Calculations on an In dopant on a Si site (4-fold site) in AlPt$_4$La$_2$Si$_3$ in C222 (on 1 of 9 sublattice sites) with DFT-r2SCAN yield a DOS near E$_F$ (about ±0.4 eV) of 0.502 states/eV per atom.